DFT results

rhombohedral Pb4GeSe3Te2 in R-3m, #166 | PET-OMat-S (machine-learned potential) | wavenumber of the lowest-lying optical phonon at the Brillouin zone centre (negative if imaginary) -75.29 1/cm
tetragonal FeMnAl2 in P4/mmm, #123 | GGA-PBEsol | wavenumber of the lowest-lying optical phonon at the Brillouin zone centre (negative if imaginary) 215.9 1/cm
monoclinic Ba3Au2P4 in C2/m, #12 | PET-OMat-S (machine-learned potential) | wavenumber of the lowest-lying optical phonon at the Brillouin zone centre (negative if imaginary) 37.84 1/cm
hexagonal SrAl2P2 in P63/mmc, #194 | PBEsol+D3 | wavenumber of the lowest-lying optical phonon at the Brillouin zone centre (negative if imaginary) 52.03 1/cm
cubic NaSrGeNbO6 in F-43m, #216 | MACE-MPA-0 (machine-learned potential) | wavenumber of the lowest-lying optical phonon at the Brillouin zone centre (negative if imaginary) -80.37 1/cm
monoclinic Cs2PbCl4 in C2/m, #12 | N12 (remark: doubtful: it relaxed to a cell whose proportions differ from the given one's by over 8%) | wavenumber of the lowest-lying optical phonon at the Brillouin zone centre (negative if imaginary) 25.96 1/cm
tetragonal Ag8Zr in I4/mmm, #139 | r²SCAN | wavenumber of the lowest-lying optical phonon at the Brillouin zone centre (negative if imaginary) 75.82 1/cm
tetragonal Pt4Mn3Fe in I4/mmm, #139 | r²SCAN (remark: not the ground state) | wavenumber of the lowest-lying optical phonon at the Brillouin zone centre (negative if imaginary) 18.17 1/cm